- Ga1 P1, +2% uniaxial strain along [110]: DFT (LDA) lowest zone-center optical phonon frequency (negative if imaginary) 359.9 cm^-1